Task: estimate the HSE06 hybrid DFT result for Li8PbO6 (space group R-3).
Answer: calculated least direct gap 4.37 eV, density 4.37 g/cm³ and energy above competing phases 2 meV/atom